Computed values

- rhombohedral Ag1 Cu1 (R-3m): EAM (force field) isotropic shear modulus μ (Hill approximation) 34.32 GPa, Hill Young's modulus E_H 93.61 GPa, stiffness matrix element C11 175.0 GPa, stiffness matrix element C12 88.96 GPa, stiffness matrix element C13 80.75 GPa, stiffness matrix element C33 179.3 GPa